First-principles data

V6AlSn [P4/mmm] was studied in r2SCAN meta-GGA, where its atomic volume equals 14.9 Å3/atom. Within r2SCAN meta-GGA, V2Al3 [C2/m] is found to have a net magnetic moment μ of 0.00 μ_B/atom. Mo3Ni [Pm-3n] was studied in r²SCAN, from the Fermi surface, where its mean plasma frequency equals 4.92 eV. Ba2Mo3O10 [C2/m] was studied in r²SCAN+rVV10, where its bulk modulus equals 120 GPa. Within spin-polarised G0W0 from r²SCAN, tetragonal PbVO3 (start: r²SCAN) is found to have an energy of the lowest unoccupied d state above the CBM (G0W0 from r2SCAN) of 0.00 eV. a (001)-oriented K4Fe2O5 surface [P21/c] was studied in r2SCAN meta-GGA (remark: may be polar), where its surface energy σ equals 0.75 J/m². Within r2SCAN meta-GGA, Li3Sc5Se8 [R-3m] is found to have a ρ_calc of 4.49 g cm⁻³, an E_compound − E_competing phases of -5 meV per atom, a cohesive energy per atom of 4.66 eV atom⁻¹ and a total DOS at the Fermi energy of 0.30 per eV per atom. Al2CS [P-3m1] was studied in r2SCAN meta-GGA, where its ε_elec from r2SCAN equals 5.14. Within HSE06 hybrid DFT, ZnInAsTe [R3m] is found to have a computed smallest valence-to-conduction band separation at the same k-point of 0.91 eV, a computed electronic band gap Eg with SOC included of 0.71 eV, a ρ_calc of 5.52 g cm⁻³ and an E_compound − E_competing phases of 14 meV per atom. Within r²SCAN with the coupling to phonons, Ti6CN2 [P42/mnm] is found to have a Sommerfeld constant from r2SCAN with any spin-orbit coupling correction included of 13.89 mJ/(mol K²). ZnInGaO4 [R3m] was studied in HSE06 hybrid DFT, where its computed smallest valence-to-conduction band separation at the same k-point equals 2.99 eV and its computed electronic band gap Eg with SOC included equals 2.98 eV. As measured, ZnInGaO4 (R-3m) has a band gap of 3.5 eV (single crystal). ZnBeO2 [I-42d] was studied in HSEsol, where its static dielectric constant κ equals 8.0.